DFT results

| compound | case | method | remark | log10(net TOF / s⁻¹) at 150 °C, without competing reactions | log10(net TOF / s⁻¹) at 250 °C, without competing reactions | log10(net TOF / s⁻¹) at 350 °C, without competing reactions |
|---|---|---|---|---|---|---|
| clean tungsten (110) surface | reaction [C6H5N]H* + HfCp2Cl2 → [C6H5N]Hf(C5H5)2Cl* + HCl (HfCp2Cl2 = dichlorobis(cyclopentadienyl)hafnium) at a full inhibitor layer of aniline (bound by aniline → C6H6N* + ½ H2; 2.0 per nm²), supercell area 1.48 nm², p_gas = 10 Pa | transition-state theory on rev-vdW-DF2//r²SCAN+rVV10 | not checked against measurements; from a constrained structure, not a true saddle; with estimated vibrations | -3.2 | -3.0 | -2.8 |